gaseous tris(methylcyclopentadienyl)yttrium (Y(MeCp)3), Y atom (bonded to 15 C), free molecule / r²SCAN+rVV10 / smallest bonded Y–C distance 2.65 Å / length of the longest yttrium–carbon bond 2.72 Å